At the HSE06 level, a substitutional vanadium impurity at the Mg site in rock-salt magnesium oxide (overall spin moment 1 μB when the defect charge is +2, 2 μB when it is +1) (remark: such values missed their lab check) shows a reorganisation energy λ for q = +2, starting at the q = +1 equilibrium geometry of 1.25 eV, a S (q = +2, from the q = +1 geometry) of 16, a ħΩ (charge +2, +2/+1 configuration coordinate) of 74 meV, a reorganisation energy λ for q = +1, starting at the q = +2 equilibrium geometry of 1.29 eV, a S (q = +1, from the q = +2 geometry) of 17 and a ħΩ (charge +1, +2/+1 configuration coordinate) of 70 meV.
At the HSE06 on r2SCAN geometries level, a Zn atom (bonded to 4 O; 3.86 Å from the defect) at interstitial H (charge -1; as H on metal; nearest metals Ga at 1.7 Å, Zn at 2.2 Å, In at 2.2 Å, Zn at 2.8 Å and In at 3.1 Å) in a-InGaZnO (In:Ga:Zn = 1:1:2) (remark: such values missed their lab check; a learned potential made the glass; usually not the lowest form at this charge) shows a ⁶⁷Zn quadrupole coupling C_Q (eQV_zz/h) of 26.2 MHz.
At the PBEsol level, randomly distributed substitutional Zr on Rh sites in cubic rhodium metal (Rh) (Fm$\bar{3}$m) (N$_{defects}$/N$_{sites}$ = 12.0/100) shows a theoretical density of 11.8 g cm⁻³ and a volumetric strain with respect to the ideal crystal with an equal number of sites (error bar of at least 0.5 percentage points) of 5.8 %.
At the rev-vdW-DF2 level, the reaction Hf(N(CH3)2)3(Cp)* → Hf(N(CH3)2)2(Cp)* + N(CH3)2* on Hf/N-terminated HfN(100) (remark: this method puts whole depositions too far uphill) shows a ΔE$_{rxn}$ (species adsorbed separately) of -0.96 eV.
According to r²SCAN, F on N's site next to Li on Ga's site in wurtzite GaN (P63mc) (charge 0, Cs symmetry) has a Li–N separation averaged over 3 neighbours of the defect's lithium atom (72-site supercell, single-k-point sampling) of 1.970 Å, a F–Ga separation averaged over 3 neighbours of the defect's fluorine atom (72-site supercell, single-k-point sampling) of 2.134 Å and a total magnetic moment (spin contribution) of 0 μ_B.
At the LAK + Landauer transport level, Cu at the grain boundary of a Σ5 (001) twist bicrystal of fcc Al (substitutional (Al replaced), solute loading 1.25 atoms per nm²) (remark: the same calculation in r2SCAN missed its lab check on pure metals' clean boundaries; the solute changed the boundary's structure; may not be converged) shows an impurity-induced excess boundary resistance (resistance × area) of 0.001 fΩ m², an area-normalized resistance of 0.303 fΩ m², an average electron reflection coefficient of 30.3 % and a Landauer conductance per unit area of 1.001 ×10¹⁵ S/m².
According to r2SCAN+rVV10, a single Sb adatom at a close-packed step of W(110) (remark: not checked against measurements; the slab's magnetism may be an artefact) has a ΔE$_{ads}$ at the bottom of the step, from the free atom (negative for exothermic adsorption) of -5.374 eV.
According to RPBE//rev-vdW-DF2, NH* on Al/Co-terminated CoAl(110) precovered with 6.6 AlCl/nm² (lateral cell area: 0.91 nm²) (remark: the same calculation in rev-vdW-DF2 missed its lab check on clean surfaces) has an energy of formation from NH$_{3}$(g) and H$_{2}$(g) of 0.41 eV and an adsorption energy relative to that on the clean surface (positive = destabilized) of 0.38 eV.